At the r2SCAN+rVV10 level, the CuHf(001) surface (space group P4/nmm) shows a work function of 4.52 eV.
According to r2SCAN, the (112) surface of NdCu2Ge2 (space group I4/mmm) has a work function of 4.21 eV.
According to r2SCAN, the tetragonal BMn2(101) surface (space group I4/mcm) has a work function of 4.07 eV.
At the r2SCAN level, the (130) surface of La3CSb (space group Cmcm) shows a work function of 2.85 eV.